Q: What does DFT (LDA) give for a neutral indium vacancy defect in Ti3InS6 in #148 (40-atom cell, from the pure elements) (remark: doubtful: it includes the strain energy of another functional's geometry)?
A: The ΔEf is 0.71 eV.

Q: What does DFT-r2SCAN give for Pd6Cu2Ge(001) surface in #12 (15.4 Å film)?
A: The electronic density of states near the Fermi level (within about 0.2 eV) is 0.479 states/eV per atom.

Task: estimate the DFT-r2SCAN result for a (100)-oriented film of HfTa2Al2 (about 11 Å thick (on the ordered crystal's own axes)).
Answer: WF 4.12 eV

Task: estimate the r2SCAN+D3(BJ) result for magnesium telluride (MgTe) in #166.
Answer: computed widest band gap in the vicinity of the Fermi level 2.526 eV and computed highest occupied to lowest unoccupied eigenvalue gap 2.526 eV
Experiment gives MgTe (phase not stated) a band gap of 3.6 eV.

Q: What does DFT-PBEsol give for a neutral zinc vacancy defect (site 3 of 4) in AgCu4Zn8 in #12 (26-atom cell)?
A: The electronic density of states near the Fermi level (within about 0.4 eV) is 0.270 states/eV per atom.

Q: What does DFT-r2SCAN give for TiCo3 in #194 (remark: doubtful)?
A: The net spin moment is 0.72 μ_B/atom.

Q: What does WC give for a neutral Si vacancy in Ge11Si in Pm (48-atom cell, Si-rich) (remark: doubtful: it includes the strain energy of another functional's geometry)?
A: The ΔEf is 2.26 eV.

Task: estimate the DFT-HSE06 result for ScInGe2O7 in #5.
Answer: computed widest band gap in the vicinity of the Fermi level 4.810 eV and computed highest occupied to lowest unoccupied eigenvalue gap 4.810 eV

Q: What does r2SCAN+SOC give for Sc6GeS5(010) surface in #12 (11.0 Å film)?
A: The electronic density of states near the Fermi level (within about 0.2 eV) is 0.520 states/eV per atom.

Task: estimate the rVV10 result for MnTa2S6 in C2/m (remark: without LO-TO splitting).
Answer: ω_max(Γ) 414 cm-1

Task: estimate the DFT-HSE06 result for FePdMnNi in C2/m.
Answer: net spin moment 1.75 μ_B/atom

Task: estimate the DFT-HSE06 result for Ca4N2Se in #63.
Answer: computed widest band gap in the vicinity of the Fermi level 1.743 eV and computed highest occupied to lowest unoccupied eigenvalue gap 1.743 eV

Task: estimate the DFT-HSE06 result for HfAg4Zn5(110) surface in #123 (4.3 Å film) (remark: doubtful: it includes the strain energy of another functional's geometry).
Answer: surface energy 0.99 J m⁻²

Q: What does DFT-PBEsol give for nitrogen incorporated on the carbon sublattice in rock-salt niobium monocarbide (6.25% N)?
A: The unit cell dimension a is 4.445 Å, the average distance from the dopant site to its 6 nearest neighbors is 2.283 Å and the relative variation of the volume per atom is -0.174 %.

Q: What does HSEsol give for MoRu2 in #194?
A: The electronic density of states near the Fermi level (within about 0.2 eV) is 0.747 states/eV per atom.

Q: What does DFT-r2SCAN give for lithium incorporated on the palladium sublattice (site 2 of 2) in D022 VPd3 in #139 (1 in 24) (remark: doubtful)?
A: The net spin magnetization integrated over the cell is 10.96 μB.

Task: estimate the vdW-DF-C09 result for Hf4RhCu in #123.
Answer: electronic density of states near the Fermi level (within about 0.4 eV) 0.699 states/eV per atom

Task: estimate the WC result for Li substituting for Cu in KH3Cu2S2O10 in C2/m (1 in 4) (remark: doubtful: the moment doesn't fit the electron count, so bands are partly filled on this k-mesh).
Answer: net spin magnetization integrated over the cell 3.613 μB and maximum site-projected spin moment 0.737 μB

Task: estimate the r2SCAN+SOC result for a neutral Zr vacancy (15-fold site) in Zr3AuC in Cmcm (30-atom cell, from the pure elements) (remark: doubtful: it includes the strain energy of another functional's geometry).
Answer: ΔEf 4.41 eV

Q: What does PET-OMat-S (machine-learned potential) give for Y5Cu4Al(110) surface in #123 (7.3 Å film)?
A: The surface energy is 0.97 J m⁻².

Q: What does r2SCAN+rVV10 give for indium(I) selenide (In2Se) in #164?
A: The electronic density of states near the Fermi level (within about 0.2 eV) is 0.287 states/eV per atom and the mean carrier speed at the Fermi energy is 8.443 10⁵ m/s.

Task: estimate the DFT-HSE06 result for neutral interstitial hydrogen in HfTiAl2 in #123 (32-atom cell, from the pure elements) (remark: doubtful: it includes the strain energy of another functional's geometry).
Answer: ΔEf -0.05 eV

Q: What does r2SCAN+D3(BJ) give for AgAs2(001) surface in #14 (11.6 Å film)?
A: The CBM depth below vacuum is 4.82 eV.

Q: What does DFT-r2SCAN give for the (110) surface of Sc5Co4Pd in P4/mmm (8.7 Å film)?
A: The surface energy is 1.80 J m⁻².

Task: estimate the HLE17 result for iron incorporated on the gallium sublattice in hexagonal gallium(II) telluride (1 in 16).
Answer: electronic density of states near the Fermi level (within about 0.4 eV) 0.158 states/eV per atom, spin polarization P close to the Fermi level -31.36 %, net spin magnetization integrated over the cell 3.217 μB and maximum site-projected spin moment 3.176 μB

Task: estimate the DFT-r2SCAN result for a neutral thallium antisite on the osmium site in OsTlO3 in #148 (40-atom cell).
Answer: net spin magnetization integrated over the cell 1 μB

Task: estimate the SevenNet-l3i5 (machine-learned potential) result for MgPb2S2Se in #164.
Answer: C44 36.80 GPa, VRH Poisson's ratio 0.304, longitudinal sound speed in the polycrystalline material 3.738 km s⁻¹, S-wave velocity of the polycrystalline material 1.982 km s⁻¹ and Debye temperature derived from elastic moduli 226.0 K

Q: What does DFT-r2SCAN give for hafnium incorporated on the vanadium sublattice in cryolite-type sodium hexafluorovanadate(III) (1 in 4)?
A: The unit cell dimension a is 5.504 Å, the b-axis length is 5.768 Å, the unit-cell edge length c is 9.634 Å, the average distance from the dopant site to its 6 nearest neighbors is 2.001 Å and the relative variation of the volume per atom is 2.921 %.

Task: estimate the HSE06+D3 result for an atomically thin sheet of tin(IV) sulfide (SnS2) in #166 (3 layers).
Answer: computed minimum vertical band gap 2.691 eV and hole effective mass mh* harmonically averaged over directions 0.502 m0
As measured, bulk SnS2 (CdI2 type (C6), P-3m1) has a smallest direct gap of 2.88 eV (direct transition, optical absorption).

Task: estimate the DFT-PBEsol result for nickel at a substitutional site in hexagonal-diamond germanium in #194 (1 in 48) (remark: doubtful).
Answer: energy of substitution 0.92 eV

Q: What does r2SCAN+D3(BJ)-ATM give for germanium incorporated on the nitrogen sublattice (site 1 of 2) in alpha-strontium cyanamide (1 in 16)?
A: The computed widest band gap in the vicinity of the Fermi level is 1.958 eV and the computed highest occupied to lowest unoccupied eigenvalue gap is 0.516 eV.

Task: estimate the DFT-r2SCAN result for lead incorporated on the indium sublattice in InSn3 in #139 (1 in 8) (remark: doubtful).
Answer: energy of substitution -0.04 eV